Calculated properties

Crystal  Space group  Theory  net spin moment [μB/atom]
SrAlSiN3  Cc  r2SCAN+rVV10  0.00
tetragonal Pb₄GaIn₅  No. 83  DFT-r2SCAN  0.00
monoclinic Ta₃YLa₂O₁₂  No. 15  HSEsol  0.00
monoclinic Sn₄In₈Cd₄AsP₁₅  No. 8  r2SCAN+rVV10  0.00
orthorhombic HgBiO₂Cl  No. 62  r2SCAN+rVV10  0.00
monoclinic Li₂Sn(OH)₆·2H₂O  No. 14  r2SCAN+rVV10  0.00
HgIn2O4  Fd-3m  r2SCAN+rVV10  0.00
InAlS2  I-42d  DFT-r2SCAN  0.00